## Zn2SnSe4 (P-42m)
DFT-PBEsol results
elastic stiffness c33: 63.71 GPa
elastic stiffness c44: 35.20 GPa
ν_H: 0.267
longitudinal sound velocity v_l (polycrystalline): 3.680 km/s
transverse elastic wave velocity in the polycrystal: 2.075 km/s
Debye temperature from elastic constants: 235.8 K

## La₃In₂Si (P3̄m1)
optPBE-vdW results
enthalpy of formation: -0.5 eV atom⁻¹

## Y₂N (R3̄m)
DFT-HSE06 results
mean atomic volume: 21 Å^3/atom

## Rb₂Li₂HfSe₄ (C222)
DFT-r2SCAN results
mean atomic volume: 30 Å^3/atom

## FeCu4In (F-43m)
GAM results
remark: not the ground state
enthalpy of formation: 0.1 eV atom⁻¹

## CoPt (R-3m)
PBEsol+SOC results
average DOS within approximately ±0.2 eV of the Fermi level: 1.032 states/eV per atom
largest atomic spin magnetic moment: 1.811 μ_B
max. abs. orbital moment on a single atom: 0.095 μ_B
lab value: CoPt (CuAuI type, P4/mmm): ordered moment 1.6 μB (for Co, atomically ordered)

## B₂NP (Pmn2₁)
DFT-PBEsol results
enthalpy of formation: -0.4 eV atom⁻¹

## ordered AlAs₀.₂₅P₀.₇₅ (Amm2)
PET-OMat-S+D3(BJ) (machine-learned potential) results
enthalpy of formation: -0.5 eV atom⁻¹

## Ba₂PbF₆ (Immm), +1.6% biaxial strain in (010), no Poisson relaxation
HSE06+BSE results
binding energy of the lowest zero-momentum exciton: 1.501 eV
lowest bright exciton energy: 5.126 eV
n(589 nm) with excitonic effects: 1.710

## ZrTaW₈ (P1̄)
DFT-PBEsol results
bulk modulus B: 278 GPa

## As₃AlN₃P (P3m1)
MACE-MPA-0 (machine-learned potential) results
enthalpy of formation: 0.1 eV atom⁻¹

## Ge₃N₂O₃ (Cmcm)
DFT-PBEsol results
low-frequency dielectric constant: 26

## CrCuTe4 (P2/m), +1.5% biaxial strain in the (100) plane
HSEsol results
mean atomic volume: 26 Å^3/atom

## gamma-CsPbI3 (Pnma), -1% biaxial strain in the (001) plane
DFT-r2SCAN results
lowest zone-center optical phonon frequency (negative if imaginary): 16.78 cm⁻¹

## Pt₄S₂Se₅Te (P3m1)
TM results
remark: doubtful: it includes the strain energy of another functional's geometry
enthalpy of formation: -0.3 eV atom⁻¹

## ordered Cs₀.₅Rb₀.₅O (C222₁)
DFT-r2SCAN results
enthalpy of formation: -1.1 eV atom⁻¹

## Al₂Ga₂SiO₈ (C2/m)
DFT-r2SCAN results
crystallographic density D_x: 4.526 g/cm^3
average nearest-neighbor distance: 1.809 Å
lattice parameter a: 11.98 Å
lattice constant b: 2.885 Å
lattice parameter c: 9.177 Å
β angle of the conventional unit cell: 126.0 deg

## Fr2CsCuF6 (Fm-3m)
LAK results
magnetic moment: 0.2 μ_B/atom

## Cd₈S₆SeTe (R3m), +2% uniaxial deformation along [0001]
DFT-PBEsol results
remark: without LO-TO splitting
maximum zone-center phonon frequency (no LO-TO splitting): 286 cm⁻¹

## PtCu2 (P-3m1)
EAM (force field) results
mean atomic volume: 12 Å^3/atom

## Lu₄S (R3̄m)
DFT-r2SCAN results
remark: without LO-TO splitting
maximum zone-center phonon frequency (no LO-TO splitting): 294 cm⁻¹

## CuSn2 (Fm-3m)
DFT-r2SCAN results
enthalpy of formation: 0.1 eV atom⁻¹

## ScZrLiZn (P4mm)
optB86b-vdW results
average DOS within approximately ±0.2 eV of the Fermi level: 1.084 states/eV per atom
avg. Fermi velocity v_F: 1.535 10⁵ m/s

## B₃As₂Sb (I4̄m2), ε_biax = -2% in the (001) plane
PBEsol on HSE06 bands + spin-orbit coupling results
electron mobility averaged over all directions at 300 K: 1237 cm2/V·s
μ_n (∥ strain plane, avg., 300 K): 969.3 cm2/V·s
300 K electron mobility, perpendicular to the plane of strain: 1772 cm2/V·s
orientation-averaged mobility of holes at 300 K: 6068 cm2/V·s
⟨μ_h⟩ in the strained plane (300 K): 5490 cm2/V·s
hole mobility perpendicular to the strained plane at 300 K: 7226 cm2/V·s